A sheet of hafnium selenide HfSe2 (+2.4% uniaxial strain in its plane, at right angles to a shortest lattice vector) was studied in DFT-LDA, where its E_strain equals 4.825 meV/atom and its uniaxial stress as force per unit width (positive for tension) equals 1.684 N/m.
the lithium strontium nitride Li4SrN2 (I41/amd) (-1.5% biaxial strain in the (001) plane) was studied in DFT (PBEsol), where its E_strain equals 3.025 meV/atom and its mean biaxial stress (tension positive) equals -2.116 GPa.
the barium titanium tin oxide Ba2TiSnO6 (P4/mmm) (+1% biaxial strain in the (110) plane) was studied in DFT (PBEsol), where its E_strain equals 2.390 meV/atom and its mean biaxial stress (tension positive) equals 3.122 GPa.
Within DFT (PBEsol), Li2FeNi3O8 (R-3m) (+3% uniaxial strain along [0001]) (remark: doubtful) is found to have an E_strain of 5.393 meV/atom and a uniaxial normal stress (compression negative) of 6.629 GPa.